rhombohedral Ti5C4O (space group R-3m) was studied in r2SCAN, where its density equals 4.99 g/cm³, its energy above competing phases equals 38 meV/atom, its cohesive energy equals 7.04 eV/atom and its states at Fermi level equals 0.42 per eV per atom.
tetragonal Zr2Zn (space group I4/mmm) was studied in r2SCAN, where its density equals 6.72 g/cm³, its energy above competing phases equals 19 meV/atom, its cohesive energy equals 4.47 eV/atom and its states at Fermi level equals 0.95 per eV per atom.
Within r²SCAN+rVV10, tetragonal HfTaSe (space group P4/nmm) is found to have a density of 12.21 g/cm³, an energy above competing phases of 44 meV/atom, a cohesive energy of 6.78 eV/atom and a states at Fermi level of 0.62 per eV per atom.
BaNi2F6 (space group P-31m) was studied in r²SCAN+U, where its density equals 4.48 g/cm³ and its energy above competing phases equals 28 meV/atom.
Within r²SCAN+rVV10, trigonal InSb4Te7 (space group P-3m1) is found to have a density of 6.43 g/cm³, an energy above competing phases of 19 meV/atom, a cohesive energy of 2.78 eV/atom and a states at Fermi level of 0.26 per eV per atom.
Within vdW-DF3-opt2, Ba2Sn (space group Pnma) is found to have a density of 5.16 g/cm³, an energy above competing phases of -53 meV/atom and a states at Fermi level of 0.02 per eV per atom.
tetragonal BaC4O4 (space group I4/mcm) was studied in r²SCAN+rVV10, where its density equals 3.35 g/cm³, its energy above competing phases equals 327 meV/atom and its cohesive energy equals 6.23 eV/atom.
Within r2SCAN, CsCl-type CaPd (space group Pm-3m) is found to have a density of 5.65 g/cm³, an energy above competing phases of 11 meV/atom, a cohesive energy of 3.75 eV/atom and a states at Fermi level of 0.33 per eV per atom.